With DFT (LDA), we obtain for Zn2GeSe2S2 (space group Fmm2) (1 + 1 superlattice) a mean distance from Se to its 3 nearest neighbours of 2.393 Å. With PBE+D3(BJ), we obtain for HfZrSe2Te2 (space group Pm) a mean distance from Se to its 3 nearest neighbours of 2.666 Å. Calculations on monoclinic Pt1 S2 Se2 Sn1 (space group Cm, No. 8) (SL with (m, n) = (1, 1)) with rev-vdW-DF2 yield a mean distance from Se to its 3 nearest neighbours of 2.613 Å and a mean distance from S to its 3 nearest neighbours of 2.523 Å. Calculations on monoclinic Se8 Sn2 W1 Zr1 (space group C2/m, No. 12) with DFT-r2SCAN yield a mean distance from Se to its 3 nearest neighbours of 2.692 Å. With PBE+D3(BJ), we obtain for monoclinic Pd1 Pt1 Se4 (space group P2/m, No. 10) a mean distance from Se to its 3 nearest neighbours of 2.528 Å. Calculations on monoclinic Se4 Sn1 Zr1 (space group P2/m, No. 10) with PBE+D3(BJ) yield a mean distance from Se to its 3 nearest neighbours of 2.720 Å. With PBE+D3(BJ), we obtain for monoclinic S2 Se2 Sn1 V1 (space group Pm, No. 6) (SL with (m, n) = (1, 1)) a mean distance from Se to its 3 nearest neighbours of 2.627 Å and a mean distance from S to its 3 nearest neighbours of 2.477 Å. Calculations on orthorhombic In1 S1 Se1 Ta1 (space group Pmc21, No. 26) (SL with (m, n) = (2, 2)) with DFT-PBEsol yield a mean distance from Se to its 3 nearest neighbours of 2.569 Å.